Relaxed structures from a DFT study of one H2 molecule in amorphous MgAl2O4

They can include metastable forms, forms that only their symmetry keeps from distorting, and reference structures, such as a clean host or a free molecule. Many lattices were held, and may come from another functional. Learned potentials proposed many of the starting structures, and made any amorphous part.

A cell of the film (30 Al, 15 Mg and 60 O atoms), relaxed in r2SCAN+rVV10:
105
Lattice="10.5598 -0.0863 -0.0807 -0.0863 10.4013 -0.0627 -0.0807 -0.0627 10.5396" pbc="T T T"
O 9.004 1.082 -0.068
Al 0.29 9.256 0.013
O 5.917 5.774 0.057
O 10.449 3.329 0.452
O 1.911 8.735 0.555
Mg 2.749 0.16 0.721
Al 8.946 4.17 0.917
O 7.489 3.195 0.985
O 0.618 6.157 0.953
O 2.68 2.334 1.154
Al 1.919 7.243 1.39
O 5.7 8.708 1.386
O 10.05 9.519 1.477
Al 9.497 0.743 1.579
Al 1.072 2.926 1.695
Mg 5.393 6.776 1.651
O 3.418 6.404 1.805
O 5.531 1.44 2.243
Al 7.019 2.304 2.402
Al 5.315 10.1 2.375
O 0.247 1.67 2.549
O 9.297 4.787 2.521
O 3.494 10.246 2.474
O 1.615 4.319 2.645
O 8.122 0.909 2.685
Al 0.284 5.656 2.691
Mg 3.823 2.103 2.899
Al 3.237 5.032 2.875
O 4.6 3.985 2.986
O 1.053 7.363 3.041
Mg 10.33 8.896 3.318
O 6.118 6.341 3.423
O 7.158 3.385 3.808
O 8.432 8.504 3.851
O 6.118 9.75 3.873
Al 5.944 4.639 3.955
Al 2.986 9.635 4.068
Al 7.868 10.252 4.094
Mg 8.942 4.279 4.414
Al 7.2 7.391 4.433
O 1.29 9.892 4.382
Mg 0.555 1.375 4.508
O 3.305 7.989 4.539
O 2.522 2.453 4.557
O 2.945 5.447 4.569
O 0.419 5.505 4.588
Al 1.855 6.888 4.583
O 9.527 0.26 4.965
Al 1.576 4.065 5.102
O 4.107 0.257 5.167
O 8.149 6.058 5.219
O -0.033 3.135 5.339
Mg 4.572 6.797 5.516
O 5.679 4.974 5.692
O 6.105 8.032 5.726
Al 5.617 9.809 5.706
O 7.224 0.479 5.849
Al 3.29 1.628 5.998
O 1.125 7.432 6.06
Mg 9.761 6.821 6.19
O 8.127 3.713 6.42
Mg 0.97 9.43 6.351
Mg 6.688 2.315 6.567
Al 8.884 0 6.679
O 2.281 4.029 6.736
Al 7.285 5.314 6.715
Al 9.703 2.995 6.844
O 9.613 8.752 6.772
O 1.937 0.851 6.869
O 4.632 2.361 6.939
Mg 4.252 4.383 7.029
O 3.723 6.421 7.295
O 5.024 10.106 7.433
O 9.62 1.39 7.529
Al 2.104 7.103 7.506
O 8.354 6.486 7.755
O 2.253 8.823 7.859
O 7.956 9.86 8.133
O 10.386 3.799 8.212
O 6.241 5.063 8.223
Al 1.571 4.308 8.342
Al 8.616 8.239 8.343
O 1.105 6.059 8.411
Al 3.846 9.227 8.392
O 6.847 2.017 8.512
Al 1.953 0.835 8.611
Al 5.162 1.212 8.761
O 1.856 2.541 9.071
Mg 4.404 6.104 9.242
Al 7.661 0.691 9.347
O 3.512 0.352 9.356
Mg 10.297 2.081 9.398
Al 7.204 6.099 9.435
O 3.047 4.675 9.468
O 9.962 8.003 9.45
O 4.515 8.065 9.47
Mg 10.231 6.034 9.624
O 7.282 7.85 9.601
O 4.759 2.583 9.84
O 0.871 0.322 9.898
Mg 6.351 3.65 9.903
O 6.12 0.093 9.998
Al 3.168 3.069 10.159
O 8.516 5.195 10.154
Al 5.945 8.771 10.219

A cell of the film with one added H2 (30 Al, 2 H, 15 Mg and 60 O atoms), relaxed in r2SCAN+rVV10:
107
Lattice="10.2582 -0.2571 -0.1185 -0.2601 10.8753 0.1505 -0.1192 0.1544 10.2753" pbc="T T T"
O 7.59 4.243 0.147
O 8.139 1.364 0.181
O 5.265 2.892 0.166
H 8.352 8.13 0.191
H 8.111 7.438 0.333
Al 5.817 4.542 0.39
Al 7.154 -0.043 0.46
Mg 0.478 7.17 0.488
O 0.925 1.25 0.615
O 2.538 6.911 0.669
Mg 0.872 3.234 1.127
Al 3.782 10.608 1.131
Al 7.995 2.788 1.161
O 5.52 8.187 1.156
Mg 9.63 10.127 1.188
O 5.649 0.323 1.316
O 3.249 1.272 1.276
O 2.587 4.305 1.258
Al 5.158 2.033 1.671
O 0.181 8.682 1.735
O 3.016 9.24 1.777
O 7.747 9.857 1.782
O 5.49 5.286 1.898
O 9.475 3.171 1.983
O 9.953 5.906 1.957
Mg 3.729 7.45 2.188
Al 1.777 1.077 2.431
O 6.742 2.607 2.355
Al 6.684 8.655 2.432
O 7.675 7.213 2.744
Al 9.45 7.439 2.678
O 0.278 0.211 2.874
Al 3.068 3.796 2.873
Al 9.572 4.584 3.002
O 4.27 2.511 3.132
O 1.629 2.751 3.057
Al 6.649 5.741 3.104
Mg 1.659 9.112 3.275
O 7.897 4.608 3.624
O 2.693 0.131 3.714
O 2.623 7.414 3.857
Al 9.548 0.292 4.124
O 7.945 1.111 4.107
Al 7.281 2.842 4.116
O 6.155 9.098 4.081
O 5.556 6.461 4.229
Al 3.925 1.194 4.311
O -0.131 8.107 4.353
O 3.183 4.59 4.494
O 0.282 4.962 4.577
O 5.42 0.586 4.922
Mg 1.364 3.26 5.018
O 5.878 3.378 5.026
Mg 1.124 6.782 5.036
O 8.481 9.813 5.04
Al 6.777 10.567 4.984
Mg 3.791 6.465 5.077
Al 6.24 7.721 5.242
O 0.3 1.491 5.368
O 3.157 2.169 5.625
Al 4.266 3.62 5.577
O 8.312 3.085 5.681
Al 9.349 8.432 5.814
Mg 9.178 4.859 5.965
O 7.751 7.231 5.952
Mg 1.916 0.375 6.354
Al 9.483 2.016 6.407
O 4.885 7.65 6.353
O 0.535 9.625 6.594
Al 5.251 0.42 6.737
O -0.216 6.829 6.738
O 2.393 7.278 6.741
Mg 6.682 3.418 6.84
O 6.476 10.28 6.789
O 0.446 3.579 6.919
O 3.493 10.303 6.879
O 4.598 4.542 7.037
Al 3.594 8.574 7.146
O 5.469 1.95 7.546
O 8.678 1.032 7.572
O 7.91 4.91 7.637
O 8.702 8.743 7.638
Al 8.174 6.941 7.785
Mg 5.003 6.291 7.911
Al 1.058 7.015 7.942
Al 7.728 10.242 8.125
O 1.164 0.641 8.275
Al 0.076 9.847 8.352
Al 1.177 3.88 8.455
Mg 4.369 3.186 8.616
O 6.622 7.155 8.72
O 1.737 5.529 8.792
O 4.139 8.194 8.82
O 2.472 2.855 9.023
O 1.03 8.448 9.031
O 9.425 6.332 9.15
Al 8.72 4.733 9.215
Mg 9.635 1.295 9.284
O 10.008 3.457 9.436
O 6.448 10.009 9.433
O 9.127 10.196 9.517
O 4.483 5.367 9.572
Al 2.194 1.187 9.665
Al 5.725 8.374 9.65
O 3.1 10.716 9.753
Mg 2.671 8.799 10.045
Al 2.865 5.572 10.23

A cell of the film with one added H2 (30 Al, 2 H, 15 Mg and 60 O atoms), relaxed in r2SCAN+rVV10:
107
Lattice="10.2582 -0.2571 -0.1185 -0.2601 10.8753 0.1505 -0.1192 0.1544 10.2753" pbc="T T T"
O 8.129 1.355 0.181
O 5.243 2.879 0.17
O 7.562 4.23 0.178
Al 5.792 4.526 0.408
Al 7.137 -0.046 0.461
Mg 0.477 7.148 0.463
O 0.924 1.271 0.609
O 2.534 6.917 0.638
Mg 0.859 3.256 1.131
Al 7.975 2.768 1.173
O 2.58 4.317 1.248
O 5.493 8.191 1.163
Mg 9.612 10.094 1.165
Al 3.762 10.603 1.153
O 5.635 0.309 1.329
O 3.247 1.276 1.29
Al 5.132 2.023 1.676
O 0.14 8.645 1.702
O 7.74 9.819 1.743
O 2.986 9.235 1.794
O 5.426 5.262 1.916
O 9.457 3.134 1.996
O 9.982 5.858 1.961
Mg 3.705 7.427 2.158
Al 1.765 1.097 2.43
O 6.721 2.583 2.362
Al 6.687 8.631 2.419
O 7.665 7.169 2.661
Al 9.438 7.389 2.651
O 0.278 0.186 2.855
Al 3.064 3.824 2.871
Al 9.557 4.551 3.008
O 4.26 2.533 3.137
O 1.621 2.775 3.053
Al 6.625 5.721 3.083
Mg 1.598 9.099 3.248
O 7.873 4.592 3.598
O 2.666 0.178 3.729
O 2.573 7.323 3.789
Al 9.566 0.292 4.118
O 7.959 1.109 4.11
Al 7.275 2.836 4.118
O 6.241 9.076 4.088
O 5.569 6.47 4.226
Al 3.923 1.222 4.315
O -0.147 8.082 4.33
O 3.177 4.599 4.509
O 0.254 4.936 4.587
H 3.615 8.867 4.56
H 4.006 9.463 4.782
O 5.419 0.573 4.913
Mg 1.367 3.26 5.023
O 5.873 3.371 5.029
Mg 1.107 6.731 4.985
Al 6.805 10.563 4.989
Mg 3.794 6.48 5.079
O 8.516 9.821 5.059
Al 6.295 7.696 5.251
O 0.306 1.499 5.363
O 3.166 2.182 5.643
Al 4.267 3.635 5.585
O 8.307 3.096 5.681
Al 9.373 8.423 5.813
Mg 9.188 4.865 6.008
O 7.8 7.203 5.971
Mg 1.936 0.378 6.354
Al 9.48 2.021 6.401
O 4.966 7.633 6.39
O 0.567 9.612 6.583
Al 5.277 0.448 6.745
O -0.152 6.814 6.749
O 2.472 7.31 6.676
Mg 6.685 3.441 6.845
O 6.494 10.295 6.788
O 0.437 3.58 6.926
O 3.526 10.338 6.94
O 4.618 4.553 7.042
Al 3.672 8.6 7.132
O 8.683 1.042 7.574
O 5.491 1.971 7.555
O 8.719 8.754 7.625
O 7.908 4.922 7.664
Al 8.183 6.972 7.845
Mg 5.052 6.29 7.929
Al 1.167 7.056 7.873
Al 7.743 10.248 8.133
O 1.175 0.641 8.266
Al 0.089 9.849 8.341
Al 1.163 3.901 8.459
Mg 4.367 3.192 8.614
O 1.741 5.555 8.763
O 6.643 7.189 8.778
O 4.143 8.2 8.821
O 2.463 2.874 9.021
O 1.043 8.439 9.003
O 9.322 6.387 9.237
Mg 9.63 1.302 9.288
Al 8.691 4.764 9.258
O 6.441 10.021 9.426
O 10.002 3.499 9.452
O 9.137 10.2 9.5
O 4.487 5.365 9.57
Al 2.19 1.199 9.662
Al 5.715 8.395 9.665
O 3.088 10.72 9.773
Mg 2.666 8.808 10.031
Al 2.864 5.574 10.214

A cell of the film with one added H2 (30 Al, 2 H, 15 Mg and 60 O atoms), relaxed in r2SCAN+rVV10:
107
Lattice="10.2582 -0.2571 -0.1185 -0.2601 10.8753 0.1505 -0.1192 0.1544 10.2753" pbc="T T T"
O 5.287 2.87 0.145
O 7.592 4.244 0.196
O 8.194 1.321 0.254
Al 5.814 4.526 0.409
Al 7.167 -0.064 0.488
Mg 0.487 7.159 0.487
O 0.944 1.257 0.612
O 2.545 6.916 0.661
Mg 0.878 3.248 1.134
Al 3.788 10.602 1.133
Al 8.014 2.772 1.193
O 5.494 8.188 1.161
Mg 9.615 10.094 1.178
O 5.657 0.31 1.33
O 3.265 1.274 1.262
O 2.597 4.309 1.259
Al 5.159 2.024 1.664
O 0.158 8.656 1.721
O 2.992 9.244 1.767
O 7.75 9.789 1.768
O 5.449 5.245 1.921
O 9.489 3.152 2.014
O 9.99 5.878 1.974
Mg 3.713 7.456 2.187
Al 1.773 1.077 2.411
O 6.739 2.599 2.36
Al 6.676 8.614 2.43
O 7.668 7.165 2.682
Al 9.442 7.409 2.666
O 0.271 0.204 2.859
Al 3.082 3.8 2.877
O 1.641 2.75 3.05
Al 9.579 4.57 3.021
O 4.273 2.506 3.122
Al 6.637 5.708 3.099
Mg 1.641 9.11 3.271
O 7.898 4.593 3.624
O 2.685 0.124 3.69
O 2.628 7.412 3.858
Al 9.551 0.295 4.116
O 7.95 1.12 4.12
Al 7.271 2.842 4.127
O 6.175 9.083 4.08
O 5.57 6.46 4.226
Al 3.913 1.188 4.287
O -0.144 8.09 4.345
O 3.182 4.579 4.511
O 0.277 4.953 4.6
O 5.413 0.571 4.886
Mg 1.366 3.255 5.013
O 5.862 3.402 5.004
Mg 1.128 6.772 5.024
O 8.486 9.818 5.037
Al 6.78 10.565 4.979
Mg 3.804 6.454 5.084
Al 6.262 7.709 5.241
O 0.29 1.501 5.363
O 3.129 2.154 5.599
Al 4.258 3.591 5.602
O 8.282 3.101 5.72
Al 9.35 8.432 5.809
Mg 9.182 4.874 5.995
O 7.773 7.236 5.954
Mg 1.917 0.38 6.35
Al 9.472 2.021 6.404
O 4.918 7.649 6.362
O 0.54 9.626 6.582
Al 5.226 0.423 6.699
O 2.43 7.272 6.715
Mg 6.636 3.515 6.826
O -0.186 6.829 6.758
O 6.474 10.309 6.791
O 0.432 3.577 6.932
O 3.486 10.291 6.853
O 4.625 4.571 7.03
Al 3.618 8.572 7.132
O 5.331 1.986 7.437
O 8.707 1.007 7.577
O 7.912 5.008 7.65
O 8.709 8.753 7.625
Al 8.183 6.965 7.821
Mg 5.038 6.312 7.933
Al 1.114 7.034 7.916
Al 7.733 10.229 8.132
O 1.181 0.636 8.278
Al 0.083 9.845 8.345
H 7.525 2.399 8.378
Al 1.156 3.896 8.466
Mg 4.346 3.21 8.613
H 7.17 2.924 8.78
O 1.734 5.543 8.793
O 6.643 7.201 8.773
O 4.142 8.196 8.815
O 2.457 2.874 9.029
O 1.048 8.447 9.012
Al 8.701 4.777 9.247
O 9.364 6.392 9.231
Mg 9.668 1.273 9.297
O 6.446 10.03 9.439
O 9.993 3.488 9.453
O 9.137 10.182 9.512
O 4.492 5.355 9.573
Al 2.215 1.193 9.664
Al 5.714 8.402 9.664
O 3.123 10.718 9.748
Mg 2.672 8.805 10.037
Al 2.871 5.574 10.231

A cell of the film with one added H2 (30 Al, 2 H, 15 Mg and 60 O atoms), relaxed in r2SCAN+rVV10:
107
Lattice="10.2582 -0.2571 -0.1185 -0.2601 10.8753 0.1505 -0.1192 0.1544 10.2753" pbc="T T T"
O 7.553 4.217 0.147
O 8.132 1.347 0.21
O 5.238 2.874 0.171
H 0.645 5.106 0.272
Al 5.786 4.525 0.403
Al 7.123 -0.046 0.465
Mg 0.4 7.235 0.474
O 0.897 1.257 0.609
O 2.5 6.907 0.657
H 0.483 5.285 0.984
Mg 0.892 3.226 1.123
Al 3.749 10.6 1.138
Al 7.987 2.785 1.171
O 5.457 8.2 1.159
Mg 9.579 10.148 1.173
O 5.619 0.308 1.331
O 3.217 1.261 1.282
O 2.675 4.27 1.258
Al 5.141 2.022 1.679
O 0.108 8.707 1.733
O 2.959 9.24 1.778
O 7.71 9.822 1.762
O 5.461 5.275 1.907
O 9.474 3.215 1.964
O 9.905 5.969 2.077
Mg 3.676 7.445 2.179
Al 1.749 1.074 2.437
O 6.728 2.602 2.358
Al 6.622 8.658 2.43
O 7.621 7.224 2.724
Al 9.385 7.502 2.714
O 0.237 0.225 2.865
Al 3.081 3.783 2.884
Al 9.527 4.594 3.04
O 4.26 2.484 3.145
O 1.62 2.756 3.051
Al 6.618 5.742 3.102
Mg 1.622 9.113 3.287
O 7.853 4.603 3.635
O 2.653 0.127 3.729
O 2.595 7.408 3.852
Al 9.518 0.292 4.125
O 7.917 1.111 4.114
Al 7.246 2.839 4.126
O 6.125 9.098 4.089
O 5.539 6.455 4.242
Al 3.897 1.181 4.323
O -0.148 8.14 4.373
O 3.167 4.585 4.502
O 0.251 4.957 4.598
O 5.396 0.581 4.93
Mg 1.341 3.258 5.01
O 5.845 3.369 5.036
Mg 1.09 6.775 5.015
O 8.452 9.813 5.041
Al 6.75 10.566 4.992
Mg 3.77 6.468 5.082
Al 6.234 7.716 5.246
O 0.273 1.485 5.363
O 3.13 2.163 5.632
Al 4.238 3.615 5.593
O 8.284 3.089 5.688
Al 9.325 8.445 5.831
Mg 9.153 4.863 5.989
O 7.745 7.233 5.963
Mg 1.892 0.378 6.355
Al 9.459 2.015 6.401
O 4.888 7.647 6.367
O 0.517 9.627 6.602
Al 5.231 0.425 6.746
O 2.398 7.294 6.707
Mg 6.653 3.422 6.845
O -0.22 6.817 6.767
O 6.45 10.277 6.796
O 0.438 3.569 6.884
O 3.474 10.307 6.878
O 4.576 4.543 7.046
Al 3.598 8.582 7.138
O 8.65 1.027 7.561
O 5.441 1.954 7.554
O 7.858 4.928 7.633
O 8.68 8.755 7.634
Al 8.146 6.968 7.823
Mg 5.015 6.289 7.921
Al 1.095 7.028 7.909
Al 7.702 10.244 8.133
O 1.145 0.641 8.276
Al 1.147 3.868 8.423
Al 0.049 9.853 8.353
Mg 4.341 3.19 8.626
O 1.726 5.521 8.758
O 6.606 7.195 8.761
O 4.105 8.196 8.819
O 2.438 2.86 9.031
O 0.998 8.436 9.024
Al 8.662 4.734 9.206
O 9.291 6.371 9.218
Mg 9.605 1.303 9.271
O 9.933 3.412 9.339
O 6.409 10.024 9.434
O 9.098 10.201 9.508
O 4.474 5.365 9.569
Al 2.169 1.186 9.669
Al 5.68 8.396 9.659
O 3.076 10.713 9.756
Mg 2.639 8.797 10.041
Al 2.854 5.567 10.228

A cell of the film with one added H2 (30 Al, 2 H, 15 Mg and 60 O atoms), relaxed in r2SCAN+rVV10:
107
Lattice="10.4466 0.2226 -0.0944 0.2246 10.2154 -0.1457 -0.094 -0.1439 10.696" pbc="T T T"
O 3.418 5.057 -0.095
O 6.042 5.232 0.02
O 1.646 8.665 0.106
Mg 2.811 6.982 0.188
O 0.062 0.758 0.319
Mg 2.338 0.207 0.55
O 10.031 6.039 0.491
Al 5.806 3.659 0.701
O 4.812 7.708 0.673
Al 3.195 3.425 0.844
O 7.575 7.485 1.023
Mg 0.453 4.189 1.06
Al 6.097 6.629 1.095
O 5.665 0.996 1.31
Mg 7.062 9.35 1.263
O 3.067 1.745 1.595
Al 9.046 6.859 1.681
Al 9.81 1.464 1.769
O 7.152 3.197 1.75
O 9.707 3.217 1.778
O 8.258 0.609 2.049
O 4.639 3.856 2.014
O 2.625 6.88 2.147
Mg 1.303 8.374 2.095
O 2.011 4.082 2.237
O 3.026 9.588 2.224
O 9.87 8.189 2.364
Al 4.19 0.547 2.51
Al 6.889 1.61 2.48
Mg 4.237 8.005 2.68
O 5.638 9.436 2.849
Al 8.445 3.867 2.863
O 8.631 5.63 2.917
O 5.802 6.379 2.867
Al 2.479 5.489 3.132
O 0.501 1.072 3.297
Mg 2.09 2.469 3.363
Al 5.21 4.759 3.374
O 6.286 1.477 4.116
O 6.761 4.434 4.098
Al 7.348 6.23 4.124
O 7.835 7.935 4.118
Al 9.538 8.555 4.098
Mg 2.297 10.035 4.064
O 3.519 1.235 4.169
O 8.764 2.705 4.18
O 1.177 5.921 4.209
O 0.884 8.783 4.165
O 3.783 5.101 4.295
Mg 6.924 9.646 4.409
Al 9.812 1.363 4.626
O 3.22 8.219 4.658
O 9.021 10.156 4.865
Al 1.56 7.456 5.101
Al 4.889 1.39 5.307
O 1.807 3.33 5.316
Mg 7.199 3.04 5.424
Al 1.122 4.907 5.637
O 10.139 7.714 5.703
O 5.423 9.937 5.751
O 0.576 0.91 6.044
O 7.579 6.013 5.962
Al 4.334 8.568 5.956
O 5.378 2.805 6.186
O 10.015 5.005 6.221
Mg 4.038 5.395 6.247
O 5.167 7.053 6.175
O 2.128 6.289 6.5
Mg 10.098 9.675 6.639
Al 1.643 2.184 6.653
Al 9.136 6.562 6.671
O 8.381 2.834 6.984
Al 6.603 6.917 7.164
O 3.174 1.567 7.328
O 3.206 8.867 7.275
O 7.965 8.042 7.435
Al 9.575 4.001 7.71
Mg 4.834 2.746 8.05
O 0.88 3.116 7.965
H 6.818 4.15 8.059
O 4.005 4.549 8.051
Al 2.09 7.31 8.08
O 0.753 8.471 8.057
Al 2.876 0.142 8.319
O 9.121 5.711 8.337
O 8.843 0.216 8.43
Al 8.106 1.848 8.426
H 6.856 4.557 8.688
O 5.959 6.708 8.75
O 6.429 1.684 8.879
Al 8.107 9.027 8.899
O 1.356 0.5 9.126
Mg 2.165 4.357 9.055
O 1.202 6.081 9.148
O 3.52 7.078 9.087
O 9.302 2.882 9.285
Al 4.618 5.612 9.396
Al 10.004 6.604 9.588
Mg 5.014 8.312 9.567
O 3.94 -0.032 9.734
Al 0.447 1.931 9.695
Al 0.394 9.271 9.658
O 9.429 8.299 9.826
O 6.705 9.484 9.893
Al 5.444 0.89 10.165
O 4.627 2.608 10.306
O 1.528 3.06 10.498

A cell of the film with one added H2 (30 Al, 2 H, 15 Mg and 60 O atoms), relaxed in r2SCAN+rVV10:
107
Lattice="10.4466 0.2226 -0.0944 0.2246 10.2154 -0.1457 -0.094 -0.1439 10.696" pbc="T T T"
O 5.956 5.263 0.083
Mg 2.792 6.942 0.199
O 1.658 8.635 0.151
O 10.372 0.887 0.268
Mg 2.486 0.088 0.524
O 10.012 6.041 0.468
Al 5.798 3.66 0.709
O 4.803 7.758 0.699
Al 3.192 3.411 0.823
O 7.561 7.495 1.027
Mg 0.462 4.215 1.055
Al 6.071 6.662 1.125
O 5.654 0.98 1.316
Mg 7.042 9.353 1.275
O 3.045 1.709 1.561
O 7.153 3.175 1.732
O 9.714 3.18 1.726
Al 9.041 6.869 1.665
Al 9.766 1.413 1.835
O 4.631 3.818 2.028
O 8.219 0.572 2.097
Mg 1.32 8.342 2.126
O 2.015 4.069 2.211
O 2.625 6.835 2.18
O 3.043 9.562 2.24
O 9.881 8.183 2.363
Al 4.196 0.532 2.527
Al 6.871 1.607 2.491
Mg 4.23 7.983 2.727
Al 8.447 3.859 2.835
O 8.624 5.622 2.878
O 5.787 6.388 2.887
O 5.639 9.428 2.878
Al 2.458 5.445 3.184
O 0.486 1.036 3.32
Mg 2.071 2.434 3.309
Al 5.201 4.751 3.372
O 6.275 1.479 4.121
O 8.749 2.681 4.141
O 6.769 4.424 4.056
Al 7.346 6.224 4.103
O 7.853 7.926 4.112
Al 9.548 8.559 4.099
Mg 2.308 10.004 4.062
O 3.515 1.216 4.163
O 0.896 8.758 4.18
O 3.801 5.097 4.319
O 1.19 5.865 4.292
Mg 6.934 9.638 4.424
Al 9.808 1.373 4.655
O 3.216 8.206 4.68
O 9.028 10.159 4.873
O 1.792 3.28 5.136
Al 1.542 7.411 5.133
Al 4.888 1.384 5.293
Mg 7.169 3.063 5.402
O 10.132 7.747 5.726
Al 1.093 4.802 5.751
O 5.416 9.945 5.766
O 7.492 6.033 5.942
O 9.855 5.033 6.009
Al 4.312 8.592 5.98
O 0.533 0.973 6.114
O 5.359 2.789 6.185
O 5.118 7.085 6.248
Mg 4.022 5.431 6.263
Al 1.681 2.248 6.564
O 2.11 6.286 6.556
Al 9.084 6.574 6.598
Mg 10.108 9.674 6.652
O 8.309 2.933 6.969
Al 6.574 6.914 7.184
O 3.178 8.904 7.289
O 3.13 1.609 7.369
O 7.937 8.036 7.426
O 1.029 3.58 7.561
Al 9.614 4.048 7.565
Mg 4.855 2.758 8.052
O 4.067 4.561 8.053
Al 2.104 7.334 8.105
O 0.767 8.503 8.092
Al 2.867 0.171 8.341
O 9.19 5.724 8.254
O 8.8 0.217 8.368
Al 8.148 1.871 8.361
O 6 6.664 8.787
O 6.491 1.768 8.927
Al 8.108 9.034 8.875
O 9.548 2.801 9.049
Mg 2.166 4.394 9.011
O 3.548 7.09 9.101
O 1.232 6.134 9.216
O 1.403 0.476 9.273
Al 4.628 5.609 9.411
Al 10.004 6.6 9.56
Mg 5.048 8.303 9.574
O 3.982 -0.033 9.717
Al 0.403 9.215 9.715
O 9.416 8.288 9.815
Al 0.429 1.792 9.929
O 6.722 9.501 9.884
H 7.714 4.514 10.039
Al 5.48 0.903 10.163
H 8.187 3.961 10.203
O 4.625 2.603 10.31
O 1.505 3.063 10.443
O 3.303 4.892 10.586

A cell of the film with one added H2 (30 Al, 2 H, 15 Mg and 60 O atoms), relaxed in r2SCAN+rVV10:
107
Lattice="10.4466 0.2226 -0.0944 0.2246 10.2154 -0.1457 -0.094 -0.1439 10.696" pbc="T T T"
O 3.432 5.059 -0.102
O 6.059 5.209 0.006
O 1.641 8.659 0.087
Mg 2.815 6.975 0.168
O 0.095 0.768 0.337
Mg 2.315 0.206 0.545
O 10.04 6.036 0.495
Al 5.81 3.643 0.694
O 4.819 7.685 0.654
Al 3.202 3.421 0.836
O 7.578 7.476 1.016
Mg 0.448 4.178 1.056
Al 6.106 6.608 1.081
O 5.667 1 1.305
Mg 7.073 9.343 1.255
O 3.063 1.736 1.583
Al 9.046 6.849 1.681
Al 9.816 1.466 1.774
O 7.152 3.198 1.764
O 9.709 3.218 1.811
O 8.262 0.613 2.045
O 4.643 3.848 2.01
O 2.623 6.869 2.13
Mg 1.299 8.357 2.075
O 2.015 4.077 2.23
O 3.026 9.575 2.204
O 9.866 8.185 2.356
Al 4.185 0.543 2.49
Al 6.887 1.607 2.478
Mg 4.238 7.991 2.654
O 5.633 9.427 2.82
Al 8.44 3.864 2.89
O 8.627 5.628 2.924
O 5.805 6.371 2.856
Al 2.48 5.484 3.124
O 0.506 1.073 3.303
Mg 2.085 2.468 3.355
Al 5.212 4.753 3.369
Mg 2.306 10.018 4.034
O 3.504 1.235 4.143
O 6.273 1.466 4.106
O 6.756 4.438 4.115
Al 7.346 6.236 4.124
O 7.83 7.941 4.11
Al 9.537 8.556 4.087
O 0.887 8.778 4.15
O 8.76 2.712 4.224
O 1.174 5.909 4.202
O 3.784 5.096 4.29
Mg 6.89 9.635 4.388
Al 9.821 1.365 4.623
O 3.212 8.185 4.631
O 9.04 10.153 4.843
Al 1.552 7.445 5.088
Al 4.866 1.393 5.277
O 1.799 3.321 5.315
Mg 7.191 3.07 5.472
Al 1.124 4.902 5.636
O 10.142 7.719 5.694
O 5.347 9.925 5.702
Al 4.302 8.543 5.94
O 7.592 6.031 5.96
O 0.546 0.92 6.071
O 5.356 2.791 6.181
O 10.027 5.02 6.244
Mg 4.047 5.389 6.244
O 5.171 7.053 6.177
H 7.487 0.635 6.521
O 2.13 6.282 6.494
Mg 10.117 9.676 6.639
Al 1.63 2.186 6.661
Al 9.148 6.574 6.675
H 6.819 0.612 6.858
O 8.325 2.938 7.072
Al 6.615 6.926 7.161
O 3.163 1.565 7.328
O 3.17 8.858 7.254
O 7.963 8.078 7.431
Al 9.575 4.043 7.749
Mg 4.825 2.736 8.048
O 0.881 3.125 7.974
O 4.035 4.542 8.047
Al 2.09 7.308 8.074
O 0.737 8.456 8.059
Al 2.872 0.132 8.308
O 9.113 5.745 8.349
O 8.895 0.245 8.501
Al 8.123 1.888 8.48
O 5.982 6.68 8.741
O 6.447 1.748 8.947
Al 8.123 9.04 8.909
O 1.357 0.496 9.121
Mg 2.179 4.359 9.056
O 3.534 7.071 9.065
O 1.209 6.079 9.152
O 9.332 2.909 9.33
Al 4.642 5.601 9.394
Al 10.013 6.618 9.599
Mg 5.029 8.298 9.556
Al 0.38 9.284 9.647
O 3.953 -0.044 9.706
Al 0.468 1.936 9.696
O 9.427 8.304 9.844
O 6.708 9.493 9.882
Al 5.434 0.894 10.172
O 4.596 2.601 10.314
O 1.542 3.065 10.497
